Calculated properties

r2SCAN run on CsNa(BF4)2 (space group R-3) finished: effective hole mass parallel to the ab plane = 17 m0
r2SCAN run on Y2PSe (space group Pmmn) finished: formation energy per atom = -2.04 eV per atom
r2SCAN+rVV10 run on Rb2MnSe2 (space group Ibam) finished: m*_DOS (electrons) = 0.35 m0, effective DOS N_c (T = 300 K) = 5.1e+18 cm^-3, gap to the next-higher conduction band in the same spin channel = 0.53 eV, hole effective mass m_h* = 7.2 m0, m_dh* = 9.9 m0, N_v at 300 K = 7.8e+20 cm^-3
r2SCAN+rVV10 shifted to the HSE06 gap run on Cs3KNa2As2 (space group P3m1) finished: ordinary index n_o at 589 nm (E ⊥ c) = 3.19, n_c(589 nm) = 3.16